Q: What does r²SCAN give for interstitial H in amorphous In-Ga oxide (In:Ga = 1:2) (charge -1, with H bonded to Ga at 1.55 Å, and 2.35 Å from the nearest O) (remark: a learned potential made the glass; this method's wavenumbers just missed their lab check)?
A: The highest harmonic wavenumber of H is 1991 cm-1 and the Bader charge of H is -0.42 e.

Q: What does r²SCAN give for interstitial H in amorphous In-Ga-Zn oxide (In:Ga:Zn = 10:1:1) (charge -1, with H bonded to In at 1.82 Å, Zn at 2.16 Å, and 2.61 Å from the nearest O) (remark: a learned potential made the glass; this method's wavenumbers just missed their lab check)?
A: The highest harmonic wavenumber of H is 1354 cm-1 and the Bader charge of H is -0.41 e.

Q: What does r²SCAN give for hydrogen-occupied oxygen vacancy (one H) in a-In-Ga-Zn-O, metal atomic ratio In:Ga:Zn = 3:1:1 (q = +1, H–Zn = 1.76 and 1.79 Å, nearest O at 2.83 Å from H) (remark: a learned potential made the glass; this method's wavenumbers just missed their lab check)?
A: The highest harmonic wavenumber of H is 1316 cm-1 and the Bader charge of H is -0.48 e.

Task: estimate the r²SCAN result for H interstitial in amorphous In-Ga-Zn-O (In:Ga:Zn = 1:1:4) (q = -1, H–Zn = 1.64 and 1.78 Å, nearest O at 2.49 Å from H) (remark: a learned potential made the glass; this method's wavenumbers just missed their lab check).
Answer: highest harmonic wavenumber of H 1508 cm-1 and Bader charge of H -0.43 e